Simulation summary

When interstitial O in amorphous InGaZnO4 of low density (5.53 g/cm³) (at a site where it rests at charge 0 as a peroxide ion, with O bonded to Ga at 1.87 Å, Zn at 1.95 Å, and O bonded to Zn at 1.96 Å, Zn at 2.19 Å) is calculated with HSE06 (relaxed in HSE06) (remark: a learned potential made the glass; not checked against measurements, and a related check on crystals missed; one site in one model; includes a lasting rearrangement of the glass; the glass itself moved as HSE06 relaxed it), the transition level below conduction band (0/-1) is 1.66 eV, the transition level above valence band (0/-2) is 1.19 eV and the transition level above valence band (0/-1) is 1.12 eV.